Calculated properties

According to DFT-PBEsol, Sc₅GaN₆ in P2/m, #10 (remark: doubtful: the gap is so narrow that the bands may be inverted) has an electron effective mass of 0.20 m_e.

According to r2SCAN+D3(BJ), CsKS₂ in Imm2, #44 has an electron effective mass of 0.73 m_e.

According to DFT-HSE06, ScIn₂N₃ in Immm, #71 has an electron effective mass of 0.16 m_e.

According to DFT-PBEsol, Sr₃Ca₂ZnN₃Cl₃ in Cm, #8 has an electron effective mass of 0.32 m_e.

At the OFR2 level, AlInNb₂O₈ in P2, #3 shows an electron effective mass of 1.87 m_e.

According to DFT-r2SCAN, BaMo₂O₄ in Imma, #74 (remark: doubtful) has an electron effective mass of 1.12 m_e.

According to DFT (LDA), Au₃SiF₇ in Cm, #8 has an electron effective mass of 1.56 m_e.

According to rVV10, ScAs3S6 in R3m has an electron effective mass of 0.23 m_e.

At the DFT-HSE06 level, ZnHfN₂ in R3̄m, #166 shows an electron effective mass of 0.51 m_e.

At the DFT-HSE06 level, In₃PAsSb in C222₁, #20 shows an electron effective mass of 0.03 m_e.

According to rMS-RPBEl, NbGaF6 in P312 (remark: doubtful) has an electron effective mass of 6.52 m_e.

At the DFT-r2SCAN level, Li₁₂BiSb₃ in Pm3̄m, #221 shows an electron effective mass of 0.32 m_e.